[hybrid DFT (HSE06)] KLaRbSTe3Y (space group #6): longitudinal sound speed in the polycrystalline material = 3.405 km s⁻¹, polycrystalline transverse sound velocity = 1.955 km s⁻¹, Debye temperature Θ_D from the average sound velocity = 195.4 K
[DFT (PBEsol)] CdMg2Pd3Zn2 (space group #71): longitudinal sound speed in the polycrystalline material = 4.610 km s⁻¹, polycrystalline transverse sound velocity = 2.378 km s⁻¹, Debye temperature Θ_D from the average sound velocity = 318.9 K
[MACE-MPA-0 (machine-learned potential)] TaTi3C4 (space group Pm-3m): longitudinal sound speed in the polycrystalline material = 8.941 km s⁻¹, polycrystalline transverse sound velocity = 5.446 km s⁻¹, Debye temperature Θ_D from the average sound velocity = 819.8 K
[DFT (PBEsol)] AgAsGeP2Si (space group #1): longitudinal sound speed in the polycrystalline material = 4.987 km s⁻¹, polycrystalline transverse sound velocity = 2.463 km s⁻¹, Debye temperature Θ_D from the average sound velocity = 299.7 K